{"compound": "adsorbed CH2 on the Ni-terminated δ-phase Ni2Si(100) slab (lattice parameters b < a < c) with a preadsorbed CH3 coverage of 7.6 nm⁻²", "system": "slab area 1.05 × 10⁻¹⁴ cm² per cell", "method": "optB88-vdW//rev-vdW-DF2", "remark": "the same calculation in rev-vdW-DF2 missed its lab check on clean surfaces; the search may have missed a lower arrangement of the layer", "E_form using CH4 gas and H2 gas as references [eV]": 1.86, "weakening of adsorption relative to the clean surface (positive if weaker) [eV]": 0.85}
{"compound": "CHOH adsorbed on Ir(111) precovered with 1.2 (EtCp) per nm²", "system": "1.61 nm² cell", "method": "optB88-vdW//rev-vdW-DF2", "remark": "the same calculation in rev-vdW-DF2 missed its lab check on clean surfaces", "energy of formation from CH4(g), H2O(g) and H2(g) [eV]": 1.02}
{"compound": "interstitial H near the HfO2/Ge(001) interface", "system": "2.3 Å into the Ge from interface 2, the lower (001) face of Ge against HfO2, bonded to 2 Ge at charge +1, bonded to 1 Ge at charge -1, Fermi level at the VBM of Ge, against H2 molecules", "method": "HISS", "remark": "one site in one model; its depth differs with its charge; not checked against measurements", "ΔEf, charge state -1 [eV]": 0.80}
{"compound": "CH3CH(CH2)NCHCNC(CH3)CH3/CoSi2(110) with mixed Co/Si termination", "method": "r2SCAN+rVV10//rev-vdW-DF2", "remark": "the same calculation in rev-vdW-DF2 missed its lab check", "energy of formation from CH4(g), NH3(g) and H2(g) [eV]": 7.56}
{"compound": "CH3CHOH on (CH3)3CN/Mo(110) at a precoverage of 2.9 (CH3)3CN/nm²", "system": "slab area 1.75 × 10⁻¹⁴ cm² per cell", "method": "rev-vdW-DF2", "remark": "this method missed its lab check on clean surfaces", "energy of formation from CH4(g), H2O(g) and H2(g) [eV]": 1.36}
{"compound": "an O vacancy in amorphous In-Si-Zn oxide (In:Si:Zn = 3:1:2)", "system": "mean over 4 sites with 2 In + 1 Si around the O site, Fermi level at the conduction band minimum, against ½O2", "method": "DFT-HSE06", "remark": "a learned potential made the glass; not checked against measurements; some of its traps are shallow in r2SCAN, and may ionise in a larger cell", "ΔEf (charge 0) [eV]": 3.95}
{"compound": "Al(CH3)/Ni2Al3(10-11) (Al-terminated)", "method": "RPBE//rev-vdW-DF2", "remark": "the same calculation in rev-vdW-DF2 missed its lab check", "formation energy referenced to solid Al and gas-phase CH4 and H2 [eV]": 0.11}
{"compound": "Al(N(CH3)2)F adsorbate on the RuAl(110) slab with a terminating layer of Al and Ru", "method": "RPBE//rev-vdW-DF2", "remark": "the same calculation in rev-vdW-DF2 missed its lab check", "formation energy (reference states: Al(s), CH4(g), NH3(g), HF(g), H2(g)) [eV]": -0.37}
{"compound": "Rh(C2H4)2Cp adsorbed on Rh(211) precovered with 11.2 H per nm²", "system": "slab area 1.78 × 10⁻¹⁴ cm² per cell", "method": "optB88-vdW//rev-vdW-DF2", "remark": "the same calculation in rev-vdW-DF2 missed its lab check on clean surfaces", "formation energy (against Rh(C2H4)2Cp(g)) [eV]": -2.03, "weakening of adsorption relative to the clean surface (positive if weaker) [eV]": 0.87}
{"compound": "V_N defect in the interface region of SiO2 on GaN(1-100)", "system": "1.7 Å into the GaN from interface 1, at a site bonded to 4 Ga, Fermi level at the VBM of GaN, against N2 molecules", "method": "DFT-r2SCAN", "remark": "one site in one model; includes a wider rearrangement of the stack; not checked against measurements", "ΔEf, charge state +3 [eV]": 1.21, "ΔEf, charge state -1 [eV]": 6.05}
{"compound": "CH2OH on CO/Ru(0001) at a precoverage of 9.8 CO/nm²", "system": "slab area 1.02 × 10⁻¹⁴ cm² per cell", "method": "optB88-vdW//rev-vdW-DF2", "remark": "the same calculation in rev-vdW-DF2 missed its lab check on clean surfaces", "energy of formation from CH4(g), H2O(g) and H2(g) [eV]": 0.84, "weakening of adsorption relative to the clean surface (positive if weaker) [eV]": 0.02}
{"compound": "CF3CCHC(CF3)O adsorbed on Al/Cu-terminated θ-CuAl2(101)", "method": "optB88-vdW//rev-vdW-DF2", "remark": "the same calculation in rev-vdW-DF2 missed its lab check", "formation energy ΔEf with respect to gaseous H2O, CH4, HF and H2 [eV]": 7.37}
{"compound": "SiH2CH3 adsorbed on Si-terminated NbSi2(10-12) precovered with 13.7 Si per nm²", "system": "1.53 nm² cell", "method": "r2SCAN+rVV10//rev-vdW-DF2", "remark": "the same calculation in rev-vdW-DF2 missed its lab check on clean surfaces; the layer has a lower arrangement that the search missed", "energy of formation from CH4(g), SiH4(g) and H2(g) [eV]": -0.60, "weakening of adsorption relative to the clean surface (positive if weaker) [eV]": 0.29}
{"compound": "oxygen vacancy (V_O) close to the interface between amorphous ZrO2 and amorphous SiO2", "system": "1.3 Å inside amorphous ZrO2 from interface 2, site with 3 bonds to Zr, EF set at EV of amorphous ZrO2, exchange with O2 molecules", "method": "DFT-HSE06", "remark": "one site in one model; the defect moves or rebonds away from this site; a nearby site is lower; a lower state of another sort isn't counted; a lower structure may be missing; not checked against measurements", "ΔEf, charge state +2 [eV]": -3.80}
{"compound": "SiCl adsorbed on (112)-oriented, Si-terminated tetragonal WSi2 after prior adsorption of 12.9 O atoms/nm²", "system": "slab area 1.24 × 10⁻¹⁴ cm² per cell", "method": "RPBE//rev-vdW-DF2", "remark": "the same calculation in rev-vdW-DF2 missed its lab check on clean surfaces; the surface itself rearranges; the layer rearranges into a higher form than its reference, and a lower one may exist; an adsorbed state may be short-lived; may include a further rebuilding of the surface", "energy of formation from SiH4(g), HCl(g) and H2(g) [eV]": 0.43, "weakening of adsorption relative to the clean surface (positive if weaker) [eV]": 1.07}
{"compound": "O vacancy near the interface of HfO2/SiO2 on Si(001) (model 2)", "system": "4.6 Å into the amorphous HfO2 from interface 3, the second interface of SiO2 with HfO2, at a site bonded to 3 Hf, Fermi level at the VBM of Si, against O2 molecules", "method": "DFT-HSE06", "remark": "one site in one model; not converged with the cell's size; not checked against measurements", "ΔEf, charge state +1 [eV]": 5.43}
{"compound": "SiH2I adsorbed on (111)-oriented, Ni/Si-terminated NiSi after prior adsorption of 5.2 I atoms per nm²", "system": "slab area 1.16 × 10⁻¹⁴ cm² per cell", "method": "optB88-vdW//rev-vdW-DF2", "remark": "the same calculation in rev-vdW-DF2 missed its lab check on clean surfaces; an adsorbed state may be short-lived", "energy of formation from SiH4(g), HI(g) and H2(g) [eV]": -0.78, "weakening of adsorption relative to the clean surface (positive if weaker) [eV]": 1.11}
{"compound": "interstitial H near the interfaces of Hf0.5Zr0.5O2 over SiO2 on Si(001)", "system": "2.3 Å into the amorphous Hf0.5Zr0.5O2 from interface 2, the first interface of SiO2 with Hf0.5Zr0.5O2, bonded to 1 O at charge +1, bonded to 2 Hf at charge -1, Fermi level at the VBM of Si, against H2 molecules", "method": "HISS", "remark": "one site in one model; includes a wider rearrangement of the stack; not converged with the cell's size; not checked against measurements", "ΔEf, charge state +1 [eV]": -1.41}
{"compound": "Ga on Hf's site near the interface of amorphous HfO2 on amorphous InGaZn4O7", "system": "6.0 Å into the amorphous HfO2 from interface 2, at a site bonded to 6 O, Fermi level at the VBM of amorphous InGaZn4O7, against α-Ga and hcp Hf", "method": "DFT-r2SCAN", "remark": "one site in one model; not checked against measurements", "ΔEf, charge state +2 [eV]": 6.81, "ΔEf, charge state +1 [eV]": 5.98, "ΔEf, charge state -1 [eV]": 7.56}
{"compound": "SiH2CH3 adsorbed on Co/Si-terminated CoSi(100) precovered with 2.6 acac per nm²", "system": "1.56 nm² cell, acac: acetylacetonate", "method": "RPBE//rev-vdW-DF2", "remark": "the same calculation in rev-vdW-DF2 missed its lab check on clean surfaces", "energy of formation from CH4(g), SiH4(g) and H2(g) [eV]": 1.14}
{"compound": "interstitial O near the interface of amorphous HfO2 on amorphous In2O3", "system": "3.1 Å into the amorphous HfO2 from interface 1, bonded to 3 Hf at charge 0, bonded to 3 Hf at charge -2, Fermi level at the VBM of amorphous In2O3, against O2 molecules", "method": "DFT-HSE06", "remark": "one site in one model; not converged with the cell's size; its depth differs with its charge; not checked against measurements", "ΔEf, charge state -1 [eV]": 2.04}
{"compound": "O interstitial near the amorphous SiO2/amorphous InGaZnO4 interface", "system": "4.7 Å into the amorphous InGaZnO4 from interface 1, bonded to 1 In + 1 O + 1 Zn at charge +2, bonded to 1 Ga + 1 In + 1 Zn at charge -2, Fermi level at the VBM of amorphous InGaZnO4, against O2 molecules", "method": "DFT-r2SCAN", "remark": "one site in one model; not converged with the cell's size; its depth differs with its charge; not checked against measurements", "ΔEf, charge state +1 [eV]": 0.63}
{"compound": "interstitial H near the interface of Si3N4 on the polar faces of GaN", "system": "4.9 Å into the GaN from interface 2, the N face, (000-1), of GaN against Si3N4, bonded to 1 N at charge +1, bonded to 3 Ga at charge -1, Fermi level at the VBM of GaN, against H2 molecules", "method": "DFT-HSE06", "remark": "one site in one model; not checked against measurements", "ΔEf, charge state +1 [eV]": -1.45, "ΔEf, charge state 0 [eV]": 3.01, "ΔEf, charge state -1 [eV]": 5.01}